Calculated properties

Task: estimate the LAK on r2SCAN geometries result for an O atom (bonded to 2 In and 1 Ga; 2.78 Å from the defect) at an O vacancy (charge +2; the missing O was bonded to 3 In and 1 Ga; nearest metals Ga at 2.3 Å, In at 2.3 Å, In at 2.4 Å, In at 2.7 Å and Ga at 2.9 Å) in amorphous InGaO_x (In/Ga = 1/2) (remark: such values missed their lab check; a learned potential made the glass).
Answer: NQCC C_Q for ¹⁷O 6.09 MHz

Task: estimate the r2SCAN ΔSCF on r2SCAN+rVV10 geometries result for an O atom (in C2H6InO3; bonded to 2 O) of the adsorbed product of the step O-InMe2* + O3 → O-InMe(CH2-OOOH)* (earlier: InMe3 binds at O-H and loses Me as CH4) on hydroxylated cubic bixbyite In$_{2}$O$_{3}$(111) (3.4 bridging OH/nm²) (at a coverage of 0.56/nm²) (remark: not checked against measurements; the product may have lower forms; less sure, as electrons probably drifted into a level that the hole pulls down).
Answer: ΔBE(O 1s) relative to the O atom bonded to 2 O atoms in O$_{3}$(g) -8.21 eV and final-state effect on the O 1s binding-energy shift with respect to O bonded to 2 O in gaseous O$_{3}$ -3.39 eV

Q: What does rev-vdW-DF2 give for an ordered monolayer of the thiol C10H5F17S (R-SH → RS* + H*, R = 1H,1H,2H,2H-perfluorodecyl, H* on a surface anion) on bare AlN(10-10) (3.24 molecules per nm², 1 per cell)?
A: The number of gauche defects in the chains is 0 per cell, the mean count of surface attachment bonds is 2 per molecule and the mean molecule–substrate sulfur–aluminum bond distance is 2.46 Å.

Task: estimate the HSE06 on r2SCAN geometries result for an O atom (bonded to 1 In, 1 Ga and 2 Zn; 2.90 Å from the defect) at an O vacancy holding one H (charge -1; as H on metal; the missing O was bonded to 3 In and 1 Zn; nearest metals In at 2.0 Å, Zn at 2.4 Å, In at 2.4 Å, In at 2.5 Å and Zn at 2.9 Å) in amorphous indium gallium zinc oxide with an atomic ratio of In:Ga:Zn = 2:1:3 (remark: such values missed their lab check; a learned potential made the glass; metals trap two of the electrons, and in HSE06 such forms are almost never as stable as charge +1; includes a lasting rearrangement of the glass).
Answer: NQCC C_Q for ¹⁷O -2.12 MHz

Q: What does RPBE on r2SCAN geometries give for Rh migration by the vacancy mechanism in ZrSi2 (Cmcm) (on Si's site, paired with a vacancy of Si, axes c < a < b) (remark: not checked against measurements)?
A: The solute–vacancy binding enthalpy at 0 K (positive when the pair is bound) is -0.24 eV.

Q: What does r2SCAN-D4//ωB97X-D3(BJ) (ωB97X-V for some structures) give for the gas-phase adduct of ReCl$_{5}$ with Si$_{2}$H$_{6}$ preceding the silylation step that forms Re(SiH$_{3}$)Cl$_{4}$ and SiH$_{3}$Cl (S = 1) (remark: not checked against measurements; strong spin-orbit coupling is left out)?
A: The ΔH_298 with respect to the isolated reactants is -10.6 kJ mol⁻¹.

Task: estimate the r²SCAN result for an In atom (bonded to 6 O; 3.62 Å from the defect) at an O vacancy (charge +2; the missing O was bonded to 3 In; nearest metals In at 2.3 Å, In at 2.4 Å, In at 2.8 Å, In at 3.6 Å and In at 3.6 Å) in amorphous In-Ga-Zn oxide (In:Ga:Zn = 4:1:1) (remark: such values missed their lab check, which had only other elements; a learned potential made the glass; includes a lasting rearrangement of the glass).
Answer: ¹¹⁵In C_Q 266 MHz and electric field gradient asymmetry parameter 0.77

Task: estimate the PBEsol on HSE06 geometries result for the carbon-nitrogen pair (C$_{O}$–N$_{O}$) in HfZrO$_{4}$ (Pc, no. 7) (polar orthorhombic phase, Hf and Zr in alternating (001) planes, charge state 0, S = 1/2, at the O site with 2 Hf and 2 Zr neighbours (mean 2.19 Å) and the O site with 2 Hf and 2 Zr neighbours (mean 2.19 Å), approximate C1 symmetry).
Answer: net unpaired spin on all carbon atoms combined 0.48 electrons, net unpaired spin on all hafnium atoms combined 0.17 electrons, net unpaired spin on all nitrogen atoms combined 0.17 electrons, net unpaired spin on all oxygen atoms combined 0.17 electrons and net unpaired spin on all zirconium atoms combined 0.03 electrons

Task: estimate the r2SCAN+rVV10 result for the etch step (*N)TiF3 + HCl(g) → *NH + TiClF3(g) (HCl breaking the last Ti-N back bond; once the site has reacted with 2 HF; Ti in place of the reacting Si atom; the site also has a dative bond to *NH; the site also has a dative bond to *NH2) on β-Si$_{3}$N$_{4}$(0001) with NH$_{2}$ and NH coverages of 6.0 and 6.0 nm⁻² (1.50 nm² supercell) (remark: the reference surface relaxed to a lower form; so low a frequency is only rough).
Answer: lower bound on the imaginary frequency of the transition state 138 cm⁻¹

Task: estimate the binary-encounter-Bethe (BEB) theory on G0W0 levels//ωB97X-D3(BJ) result for gaseous CH2=CF (name: 1-fluorovinyl radical) (remark: this method missed its lab check).
Answer: peak electron-impact total ionization cross section (TICS) 5.53 Å²

Q: What does r2SCAN+rVV10 give for one Cd atom on suspended single-layer h-BN with a 21.8° tilt GB made of 5-7 rings, N-N bonded (relaxed adsorption geometry, approach from above)?
A: The net atomic charge of Cd from Bader analysis is 0.04 e, the local magnetic moment on the Cd atom from Hirshfeld partitioning is 0.00 μB, the net spin moment is 0.0 μB, the closest Cd–B distance is 3.44 Å and the closest Cd–N distance is 3.46 Å.

Q: What does harmonic transition-state theory on rev-vdW-DF2 give for the dissociation of adsorbed CH$_{3}$OH into adsorbed CH$_{3}$O and H on CH$_{3}$-precovered Ru(0001) (5.9 CH$_{3}$ per nm²) (1.02 nm² surface supercell) (remark: this method missed its lab check on clean surfaces' barriers)?
A: The log10 of the forward rate constant in s⁻¹ at 200 °C is 9.4, the log10 of the forward rate constant in s⁻¹ at 300 °C is 10.1, the log10 of the forward rate constant in s⁻¹ at 400 °C is 10.5 and the log10 of the reverse rate constant in s⁻¹ at 300 °C, per site at unit coverages is 4.3.